First-principles data

HSE06 ΔSCF on r2SCAN+rVV10 geometries gives a C atom (bonded to 3 H and Al; C-Al 1.93 Å) of intact adsorbed AlMe2Cl on amorphous HfO2 with 6.7 F atoms/nm² (adsorbate coverage of 0.84 per nm²) (remark: not checked against measurements; one small patch, and a learned potential made the glass; the surface is metastable, as it has a lower form) a C 1s binding energy shift relative to C bonded to 3 H and Al in gas-phase AlMe2Cl of -1.64 eV. HSE06 on r2SCAN geometries predicts that an O atom (bonded to 2 Ga and 1 Zn; 3.62 Å from the defect) at interstitial H (charge -1; as H on metal; nearest metals Ga at 1.8 Å, Zn at 1.8 Å, Zn at 2.8 Å, In at 2.9 Å and Ga at 3.1 Å) in amorphous In-Ga-Zn oxide (In:Ga:Zn = 1:3:2) (remark: such values missed their lab check; a learned potential made the glass; usually not the lowest form at this charge) has a ¹⁷O QCC (C_Q) of 4.31 MHz.